formula & space group & system & functional & E_vac − E_VBM [eV] \\
\hline
monoclinic C6H16Ag2Cl4N2(001) surface & P21/c, No. 14 & Cl-terminated, with H beneath, from the bulk band edges & HSE06 & 7.24 \\
orthorhombic SrNb8O14(110) surface & Pbam, No. 55 & Sr2O2-terminated, with Nb beneath, from the bulk band edges & r²SCAN & 3.36 \\
orthorhombic Sr2WO5(100) surface & Pnma, No. 62 & terminated by 2 O, with Sr (out of SrW), O, W (out of SrW) and O beneath, from the bulk band edges & r²SCAN & 5.68 \\
C40 CrSi2(10-10) surface & - & terminated by a half layer of Cr, with 2 Si beneath, from the bulk band edges & r²SCAN & 4.04 \\
monoclinic Y4TiO4Se4(001) surface & C2/m, No. 12 & O-terminated, with 2 Y beneath, from the bulk band edges & r²SCAN & 4.88 \\
orthorhombic KCN(101) surface & Pmmn, No. 59 & CN-terminated, with K beneath, from the bulk band edges & r²SCAN & 6.55 \\
triclinic SrZnCr(PO4)2(01-1) surface & P-1, No. 2 & terminated by 2 O, with O and Cr beneath, from the bulk band edges & HSE06 & 5.85 \\
Sr2Ca2As2O & I4/mmm & (116) surface, ending in half a plane of Ca over As, from the bulk band edges & r2SCAN+rVV10 & 3.30 \\
Na3AlH6 & P21/c & (10-1) surface, ending in H over H, from the bulk band edges & HSE06 & 5.41 \\
jeppeite (K2Ti6O13) & C2/m & (100) surface, ending in half a plane of O over K, from the bulk band edges & r²SCAN & 6.17 \\
monoclinic BaYAgSe3(100) surface & P21/m, No. 11 & Ag-terminated, with Se beneath, from the bulk band edges & HSE06 & 5.23 \\
monoclinic NaPb2IO6(001) surface & P21/c, No. 14 & Pb-terminated, with O beneath, from the bulk band edges & r²SCAN & 5.78 \\
tetragonal Rb2HgSnTe4(110) surface & I-42m, No. 121 & terminated by a half layer of Rb, with Te beneath, from the bulk band edges & r2SCAN+rVV10 & 3.42 \\
CaLu2O4 & Pnma & (001) surface, ending in O over O and Ca, from the bulk band edges & r²SCAN & 5.77 \\
Cd3SeS2 & Fdd2 & (010) surface, ending in Cd2SeS over Cd, from the bulk band edges & r2SCAN+rVV10 & 6.22 \\
tetragonal ordered Hf0.5Zr0.5O2(211) surface & I41md, No. 109 & O-terminated, with Hf, O, O and Hf beneath, from the bulk band edges & r²SCAN & 7.08 \\